Simulation summary

Rb2PbSe2O6 in R-3m, No. 166 by r2SCAN shifted to the HSE06 gap -> ordinary-ray index of refraction at a wavelength of 589 nm 1.92, refractive index n in the crystallographic c direction at λ = 589 nm 1.78